pristine Mo(110), band of the rock of CH3 bonded to three Mo (mixed with the torsion of CH3 bonded to three Mo; the lower in wavenumber of 2 such; one mode per cell) at the reacting site after the step AlMe3 → AlMe2* + Me*, slab model with a cell area of 1.1 nm² / GGA-PBEsol (remark: not checked against measurements; the product may have lower forms) / infrared intensity (per cell, field normal to the surface): 0.0 km/mol
perovskite SrZrO₃ supercell of 8 formula units with 1 Zr replaced by Ga and another 1 by Ta, energetically most favorable arrangement found, stress-free cell (P-1) / r2SCAN+rVV10 (remark: not checked against measurements) / effective coordination number of Zr: 6 / largest displacement of Zr from its ideal site: 0.00 Å / mean bond length of Ta: 1.990 Å / shortest bond of Ta: 1.979 Å / effective coordination number of Ta: 6 / largest displacement of Ta from its ideal site: 0.00 Å
InAs (F-43m), in hydrostatic tension / r²SCAN (remark: on a k-mesh that may miss the band edges) / calculated band gap (at 10% mean linear strain): 0.00 eV / calculated band gap (at 12% mean linear strain): 0.00 eV / calculated band gap (at 14% mean linear strain): 0.00 eV / calculated band gap (at 16% mean linear strain): 0.00 eV / calculated band gap (at 18% mean linear strain): 0.00 eV
hydroxylated w-ZnO(0001) with a bridging OH coverage of 5.6 nm⁻², surface O atom (bonded to Zn, and to Si of the adsorbate; accepting an H bond from O; 0.6 Å above the adsorbate-free surface's top heavy atom) beside reacted SiH3(NiPr2) (split into C6H16NSi (on O) and H (on Zn)), areal coverage of 0.92 per square nanometer / r2SCAN+rVV10 (remark: the slab has an unscreened polarization field; other products may be lower) / bond length O-Zn: 1.97 Å / bond length O-Si (to the adsorbate): 1.60 Å / hydrogen-bond length from H to its acceptor (accepted from O): 1.63 Å